ordered RuGe0.25Si0.75 (space group R3, No. 146), Ru_Ge× center, 32-atom cell, chemical potentials of the pure elements
functional: PET-OMAD-S (machine-learned potential)
E_f: 2.18 eV